Simulation summary

monoclinic SiSn (C2/m) by r2SCAN => average distance from the Sn site to its 4 nearest neighbors 2.687 Å